Q: What does PBEsol give for monoclinic MgNiSi3 [#12]?
A: The cell parameter a is 3.744 Å, the unit-cell edge length b is 21.26 Å and the lattice parameter c is 3.812 Å.

Q: What does r2SCAN give for Rh2Zn4GeSi [P-6m2]?
A: The cell parameter a is 4.082 Å, the lattice parameter c is 8.202 Å, the density is 7.969 g cm⁻³, the average nearest-neighbor distance is 2.495 Å and the minimum nearest-neighbour distance is 2.357 Å.

Q: What does r2SCAN give for Se substituting for Be (Se_Be) in wurtzite BeO (1 in 36)?
A: The cell parameter a is 2.720 Å, the lattice parameter c is 4.433 Å, the average distance from the impurity site to the 4 nearest atoms is 2.056 Å and the relative change in volume per atom is 3.748 %.

Task: estimate the PBEsol result for orthorhombic SrY3In2 [#26].
Answer: cell parameter a 5.382 Å, unit-cell edge length b 9.387 Å, lattice parameter c 6.856 Å, density 5.599 g cm⁻³, average nearest-neighbor distance 3.183 Å and minimum nearest-neighbour distance 3.030 Å

Q: What does r2SCAN give for In substituting for Pb (In_Pb) (site 1 of 6) in trigonal Pb6SSe2Te3 [#156] (1 in 18)?
A: The cell parameter a is 4.468 Å, the lattice parameter c is 21.79 Å, the average distance from the impurity site to the 6 nearest atoms is 2.976 Å and the relative change in volume per atom is -0.647 %.

Task: estimate the PBEsol result for Sb substituting for Si (Sb_Si) in tetragonal NpPd2Si2 [#139] (1 in 10) (remark: not the ground state).
Answer: cell parameter a 4.066 Å, lattice parameter c 10.29 Å, average distance from the impurity site to the 5 nearest atoms 2.616 Å and relative change in volume per atom 3.006 %

Q: What does r2SCAN give for Au substituting for Zn (Au_Zn) (next to 2 Ga and 1 Zn) in orthorhombic Hf2Zn3Ga [#25] (1 in 18)?
A: The cell parameter a is 3.147 Å, the unit-cell edge length b is 4.280 Å, the lattice parameter c is 7.412 Å, the average distance from the impurity site to the 3 nearest atoms is 2.529 Å and the relative change in volume per atom is 0.658 %.

Q: What does PBEsol give for LiHSe [Ama2] (remark: doubtful)?
A: The cell parameter a is 6.384 Å, the unit-cell edge length b is 5.939 Å and the lattice parameter c is 5.585 Å.

Q: What does r2SCAN give for Hf4RhCu [P4/mmm]?
A: The cell parameter a is 3.208 Å, the lattice parameter c is 10.86 Å, the density is 13.07 g cm⁻³, the average nearest-neighbor distance is 2.829 Å and the minimum nearest-neighbour distance is 2.815 Å.

Task: estimate the PBEsol result for tetragonal TaZn3 [#123].
Answer: cell parameter a 2.848 Å and lattice parameter c 7.176 Å

Task: estimate the r2SCAN result for Bi substituting for Hg (site 1 of 4) in MgCd3Hg4Te8 [Pm] (1 in 8).
Answer: cell parameter a 8.001 Å, unit-cell edge length b 4.713 Å, lattice parameter c 15.25 Å, average distance from the impurity site to the 4 nearest atoms 3.044 Å and relative change in volume per atom 2.004 %

In experiments on AlAs (F-43m), a = 5.66 Å (cubic, single crystal, 300 K).
Task: estimate the r2SCAN result for cubic AlAs.
Answer: cell parameter a 5.676 Å

Task: estimate the r2SCAN result for Pt substituting for Ru in RuNi7 [Fm-3m] (1 in 4).
Answer: cell parameter a 7.090 Å, average distance from the impurity site to the 12 nearest atoms 2.527 Å and relative change in volume per atom 0.260 %

Task: estimate the HSE06 result for triclinic La3AuS6 [#2].
Answer: cell parameter a 4.564 Å, unit-cell edge length b 6.849 Å, lattice parameter c 8.544 Å, density 5.158 g cm⁻³, average nearest-neighbor distance 2.599 Å and minimum nearest-neighbour distance 2.354 Å

When ScNbN2 (P63/mmc) is measured, a = 3.063, c = 10.57 Å (ScMN2-type (inverse MAX phase), powder X-ray diffraction).
Task: estimate the r2SCAN result for hexagonal ScNbN2 [#194].
Answer: cell parameter a 3.068 Å, lattice parameter c 10.59 Å, density 6.379 g cm⁻³, average nearest-neighbor distance 2.207 Å and minimum nearest-neighbour distance 2.202 Å

In experiments on Zr2Cu (I4/mmm), a = 3.22, c = 11.183 Å (C11b).
Q: What does r2SCAN give for tetragonal Zr2Cu [#139]?
A: The cell parameter a is 3.220 Å, the lattice parameter c is 11.18 Å, the density is 7.049 g cm⁻³, the average nearest-neighbor distance is 2.853 Å and the minimum nearest-neighbour distance is 2.853 Å.

Q: What does HSE06 give for Zn substituting for Cd (Zn_Cd) in wurtzite CdSe [#186] (12.5% Zn)?
A: The cell parameter a is 4.306 Å, the lattice parameter c is 7.030 Å, the average distance from the impurity site to the 4 nearest atoms is 2.509 Å and the relative change in volume per atom is -2.716 %.

Q: What does r2SCAN give for Cd3HgTe4 [P3m1]?
A: The cell parameter a is 4.635 Å and the lattice parameter c is 15.20 Å.

Q: What does r2SCAN give for Sb substituting for Se (Sb_Se) (site 1 of 2) in orthorhombic Cu3PS2Se2 [#31] (1 in 8)?
A: The cell parameter a is 7.330 Å, the unit-cell edge length b is 6.585 Å, the lattice parameter c is 6.291 Å, the average distance from the impurity site to the 4 nearest atoms is 2.508 Å and the relative change in volume per atom is 1.469 %.

Q: What does r2SCAN give for Sn substituting for As (Sn_As) (site 2 of 3) in tetragonal Ga5Al2PAs6 [#119] (1 in 12)?
A: The cell parameter a is 3.991 Å, the lattice parameter c is 40.19 Å, the average distance from the impurity site to the 4 nearest atoms is 2.593 Å and the relative change in volume per atom is 1.915 %.

Task: estimate the r2SCAN+D3(BJ) result for Pb substituting for In (Pb_In) (site 1 of 4) in monoclinic ordered In0.5Ga0.5Se0.875Te0.125 [#6] (25% Pb).
Answer: cell parameter a 6.881 Å, unit-cell edge length b 3.955 Å, lattice parameter c 16.69 Å, average distance from the impurity site to the 4 nearest atoms 2.827 Å and relative change in volume per atom 1.981 %

Task: estimate the r2SCAN result for tetragonal LaCu2Zn4 [#139].
Answer: cell parameter a 6.645 Å and lattice parameter c 5.116 Å

Q: What does r2SCAN give for tetragonal Ba2ScSnO6 [#123]?
A: The cell parameter a is 4.162 Å, the lattice parameter c is 8.296 Å, the density is 6.174 g cm⁻³, the average nearest-neighbor distance is 2.233 Å and the average distance d_avg from Sn to the 6 nearest atoms is 2.064 Å.

Task: estimate the r2SCAN result for Ag substituting for Ti (Ag_Ti) in trigonal Zr3Ti3NiSb2 [#157] (1 in 9).
Answer: cell parameter a 7.366 Å, lattice parameter c 3.724 Å, average distance from the impurity site to the 2 nearest atoms 2.609 Å and relative change in volume per atom -0.100 %